According to rev-vdW-DF2//r2SCAN+rVV10, the reaction Co(C5H5)* + H2 → CoH* + CpH on amorphous HfO2 (6.7 OH per nm²) after chemisorption of CoCp2 as O-Co(C5H5)* at O-H* sites with release of CpH (1.19 nm² of surface per supercell) (remark: not checked against measurements; one patch of a glass that a learned potential made; the precursor's own reaction is doubtful; the reference surface relaxed to a lower form) has an energy of the adsorbed products relative to the separated reactants of 0.57 eV, an overall reaction energy, separated reactants to separated products of 2.38 eV and a gaseous product desorption energy of 1.80 eV.

At the rev-vdW-DF2//r2SCAN+rVV10 level, the reaction [C4H9S]* + MoCl5 → Cl* + [C4H9S]MoCl4* at a full inhibitor layer of butanethiol (bound by BuSH → C4H9S* + ½ H2; 5.3 per nm²), less one molecule per cell, on (110) face of tungsten with a half monolayer of atomic oxygen adsorbed in threefold hollow positions (2×1 periodicity) (1.70 nm² of surface per supercell) (remark: not checked against measurements; the reference layer relaxed to a lower form) shows an energy of the adsorbed products relative to the separated reactants of -1.07 eV and an overall reaction energy, separated reactants to separated products of 0.31 eV.

At the transition-state theory on r2SCAN+rVV10 level, the reaction C8H20NSi* → CH2* + C7H18NSi* at a full inhibitor layer of butyl(dimethylamino)dimethylsilane (bound by SiMe2(nBu)(NMe2) → SiC8H20N* + ½ H2; 1.3 per nm²) on Cu(111) (clean surface) (1.48 nm² of surface per supercell) (remark: this method missed its lab check on layers' densities and losses; an unconfirmed saddle; faster ways of decomposing weren't searched; other bonds change too; the product can fall back, so it assumes a further step that takes 1 s; the products may lie far above their lowest places; the saddle may be that of another motion; with estimated vibrations) shows a log10 of the site-normalised net rate (s⁻¹) at 150 °C, parallel reactions not considered of -13.8, a log10 of the site-normalised net rate (s⁻¹) at 250 °C, parallel reactions not considered of -11.2, a log10 of the site-normalised net rate (s⁻¹) at 350 °C, parallel reactions not considered of -9.4 and a log10 of the site-normalised net rate (s⁻¹) at 450 °C, parallel reactions not considered of -8.1.

According to transition-state theory on optB88-vdW//r2SCAN+rVV10, the reaction O-[C3H9Si]* + Ni(dmap)2 → O-Ni(dmap)* + [C3H9Si]dmap (Ni(dmap)2 = bis(1-dimethylamino-2-propoxo)nickel) at a full inhibitor layer of (dimethylamino)trimethylsilane (bound by SiMe3(NMe2) + H* → SiC3H9* + C2H7N; 2.8 per nm²) on amorphous SiO2 with 4.1 OH per nm² (1.45 nm² cell, gas at 10 Pa) (remark: not checked against measurements; a higher saddle may lie on the way; one patch of a glass that a learned potential made; the slab has a lower form; with estimated vibrations) has a log10 kr (reverse reaction, kr in s⁻¹) at 250 °C of 5.9 and a log10 of the reaction probability at 250 °C of -27.9.

According to transition-state theory on rev-vdW-DF2//r2SCAN+rVV10, Mo(CO)6 adsorbed on a full inhibitor layer of octylphosphonic acid (bound by OctPO3H2 → PC8H18O3* + ½ H2; 5.0 per nm²), less one molecule per cell, on clean TiN(100) (cell footprint 1.78 nm², gas pressure set to 10 Pa) (remark: not checked against measurements; with estimated vibrations) has a log10(equilibrium coverage) of the molecularly adsorbed species at 250 °C, as a fraction of sites and with reactions neglected of -9.1.

At the transition-state theory on optB88-vdW//r2SCAN+rVV10 level, dicobalt hexacarbonyl tert-butylacetylene adsorbed on a full inhibitor layer of butanethiol (bound by BuSH → C4H9S* + ½ H2; 5.7 per nm²), less one molecule per cell, on Ru(0001) (clean surface) (cell footprint 1.57 nm², gas pressure set to 10 Pa) (remark: not checked against measurements; with estimated vibrations) shows a log10(equilibrium coverage) of the molecularly adsorbed species at 250 °C, as a fraction of sites and with reactions neglected of -6.2.